Computed values

crystal & symmetry & case & functional & remark & result \\
\hline
Hf2Mo2CN2 & #44 & - & DFT-PBEsol & - & lowest q = 0 optical phonon frequency ν_opt (minus sign if imaginary) 86.96 cm-1 \\
WNi3In2 & P4/mmm & on the lattice of WNi3Mg2 & DFT-HSE06 & without LO-TO splitting & highest phonon wavenumber at q = 0 (without LO–TO splitting) 252 cm-1 \\
ordered Cs2AuP0.5As0.5 & #38 & - & DFT-PBEsol & - & directionally averaged hole effective mass (harmonic mean) 0.733 m0; Hill shear modulus 6.17 GPa; Hill-averaged Young's modulus 16.64 GPa; highest Gamma-point phonon wavenumber of the calculated cell 295.8 cm-1; Poisson's ratio from the Hill-averaged bulk and shear moduli 0.349; polycrystalline longitudinal sound velocity 2.062 km s⁻¹ \\
Fr2NaGaF6 & #225 & constrained to the Fr2NaInF6 lattice & HSE06+BSE & - & EB of the lowest-lying direct exciton 1.399 eV; spectral position of the lowest-energy bright exciton 6.407 eV; real part of the complex refractive index at 589 nm with excitonic effects 1.595 \\
YAu2In & #139 & - & r2SCAN+rVV10 & - & density of states within about 0.4 eV of the Fermi energy 0.382 states/eV per atom \\
La2PdIrMg4 & #38 & constrained to the La2PdIrIn4 lattice & DFT-r2SCAN & - & mean nearest-neighbour distance 2.767 Å; ⟨dNN⟩ (Mg site, 12-fold coordination) 3.212 Å \\
K3Ga3S3Te2Se & P31m & - & rVV10 & - & volume 29.6 A^3/atom \\
Ti2FeIr2NiAl2 & #115 & - & RPA@PBEsol & doubtful: it includes the strain energy of another functional's geometry & ΔHf -0.78 eV atom⁻¹ \\
La2SbTe & #160 & - & DFT-PBEsol & - & ΔHf -1.39 eV atom⁻¹ \\
CaCu2SiS4 & #121 & ε_[100] = -0.8%, uniaxial & DFT-HSE06 & - & volume 20.0 A^3/atom \\
CaLa2Mg & P4/mmm & on the lattice of CaLa2Zn & DFT-r2SCAN & - & density of states within about 0.2 eV of the Fermi energy 0.888 states/eV per atom; average Fermi velocity 2.781 10⁵ m/s; polarization-averaged intraband plasma energy 2.678 eV; ab-plane unscreened plasma frequency 2.733 eV; c-axis Drude plasma frequency 2.566 eV; ⟨ρλ⟩ (orientational average) 24.46 10⁻¹⁶ Ω m² \\
trigonal BaSi2 & - & +3.6% [0001]/[1-100] shear strain & DFT-PBEsol & - & density of states within about 0.2 eV of the Fermi energy 0.381 states/eV per atom; average Fermi velocity 5.726 10⁵ m/s; polarization-averaged intraband plasma energy 4.111 eV; ⟨ρλ⟩ (orientational average) 20.20 10⁻¹⁶ Ω m²; E_strain 5.176 meV/atom; stress in shear 1.886 GPa \\